Simulation summary

At the HSE06 on r2SCAN geometries level, an O atom (neighbours Ga at 1.85 Å (which has 4 O), In at 2.09 Å (4 O), In at 2.11 Å (3 O); 3.23 Å from the defect) at an O vacancy holding one H (charge -1; as H on metal; the missing O was bonded to 3 In; nearest metals In at 2.1 Å, In at 2.1 Å, In at 3.1 Å, In at 3.6 Å and Ga at 3.7 Å) in amorphous In-Ga-Zn-O (In:Ga:Zn = 10:1:1) (remark: such values missed their lab check; a learned potential made the glass; it may ionize in a larger cell; metals trap two of the electrons, and in HSE06 such forms are almost never as stable as charge +1; includes a lasting rearrangement of the glass) shows a ¹⁷O quadrupole coupling C_Q (eQV_zz/h) of 6.49 MHz and a quadrupolar asymmetry parameter ηQ of 0.59.